Computed values

[r2SCAN] SrTi2Bi2O (P4/mmm): net magnetic moment μ = 0.00 Bohr magnetons per atom
[r2SCAN] Ca2MnSbO6 (P21/c): volumetric mass density = 5.00 g/cm3, formation energy with respect to competing phases = 6 meV atom⁻¹, cohesive energy of the solid = 5.19 eV atom⁻¹